First-principles data

r2SCAN+rVV10 run on Br8ClNb2 [P-1] finished: valence-band separation Ev1 − Ev2 within the VBM spin channel = 1.35 eV
HSE06 run on Li2AgZrF8 [I-4] finished: highest Ag on-site moment magnitude within atom-centered spheres = 0.68 Bohr magnetons
r2SCAN run on Sr2Si3 [Cmcm] finished: V/N = 24.6 A^3/atom
r2SCAN run on Ga2In2Mg5Pd [P4/mbm] finished: real permittivity ε′ at 633 nm = -28, imaginary relative permittivity (2nk) at 633 nm = 19
r2SCAN run on Ca2AuAl7 [P-4m2] finished: electron occupation of the 5d subshell per gold atom = 9.6, mean energy of the filled gold 5d states measured from the Fermi level = -5.47 eV, electron occupation of the 3p subshell per aluminum atom = 2.5, mean energy of the filled aluminum 3p states measured from the Fermi level = -3.22 eV
r2SCAN run on LaMoB4 [Pbam] finished: VB1–VB2 splitting = 0.00 eV
r2SCAN run on Co8W [I4/mmm] finished: real permittivity ε′ at 633 nm = -2.1, imaginary relative permittivity (2nk) at 633 nm = 34
r2SCAN+U shifted to the HSE06 gap run on O12Tl2U3W [P-1] finished: refractive index in the long-wavelength limit = 2.06, ε∞ = 4.23, RI at 589 nm = 2.12, optical anisotropy Δn in the long-wavelength limit = 0.039, birefringence at 589 nm = 0.039, V-number = 21
r2SCAN run on AuC3Ti4 [P63/mmc] finished: calculated band gap with SOC = 0.00 eV
r2SCAN run on L10 PdZn finished: Pd 4d contribution to N(EF) in states per eV per Pd atom = 0.10, Zn 3d contribution to N(EF) in states per eV per Zn atom = 0.006
HSE06 run on LiZnAsO4 [R3] finished: calculated VBM–CBM gap = 5.19 eV
r2SCAN run on Au6CuPt2 [C2/m] finished: DOS at the Fermi level (SOC included) = 0.36 per eV per atom
r2SCAN+rVV10 run on Br2GeSr4Te [P2/m] finished: hole effective mass along the b axis = 0.26 m_0, hole effective mass mh* at 2° to the [101] axis = 6.0 m_0, effective hole mass mh parallel to [10−1] = 30 m_0
r2SCAN run on In6LaPd4 [I-42m] finished: bandwidth of hyperbolic dispersion = 0.00 eV, mean imaginary part of the interband dielectric function from 800 to 2500 nm = 34
r2SCAN+rVV10 run on C5H8BrCuF2NO2 [P21/m] finished: average QTAIM atomic volume of F = 14.5 Å^3
r2SCAN run on In2MgTi [P4/mmm] finished: absorptive part of the interband relative permittivity at 0.5 eV = 60, absorptive part of the interband relative permittivity at 0.75 eV = 39, absorptive part of the interband relative permittivity at 1 eV = 31, absorptive part of the interband relative permittivity at 1.25 eV = 28, absorptive part of the interband relative permittivity at 1.5 eV = 29, absorptive part of the interband relative permittivity at 2 eV = 32
r2SCAN shifted to the HSE06 gap run on Ce2Cl2O11Te4 [P-1] finished: direct absorption onset at α = 1 μm⁻¹ = 3.03 eV, calculated absorption edge offset above Eg = 0.23 eV, direct absorption onset at α = 10 μm⁻¹ = 3.25 eV, α at 589 nm (direct transitions only) = 0.00 per μm, ideal solar cell efficiency for a 0.5 μm thick absorber with direct absorption only = 4.2 %
r2SCAN run on Fe6Al2C [P4/mmm] finished: compression modulus = 159 GPa
r2SCAN run on MgPd3H [Pm-3m] finished: V/N = 12.7 A^3/atom
r2SCAN run on Al3Ba2Ga4In [P-4m2] finished: real permittivity ε′ at 633 nm = 4.9, imaginary relative permittivity (2nk) at 633 nm = 31
HSE06 run on F6NiTi [R-3] finished: calculated minimum vertical gap between the valence and conduction bands = 5.11 eV
r2SCAN run on Zn2Zr13 [P-1] finished: plasma energy = 1.84 eV, vF,rms = 1.89 ×10⁵ m/s, ρλ = 29.3 ×10⁻¹⁶ Ω m², smallest principal plasma frequency = 1.69 eV, highest plasma frequency ωp in any direction = 2.01 eV, resistivity–mean free path product along the best axis = 25.6 ×10⁻¹⁶ Ω m²
r2SCAN run on CuNi3 [Cmmm] finished: average QTAIM atomic volume of Ni = 10.8 Å^3, average QTAIM atomic volume of Cu = 10.8 Å^3
r2SCAN run on Pd2PtZn5 [I4/mmm] finished: DOS at the Fermi level (SOC included) = 0.27 per eV per atom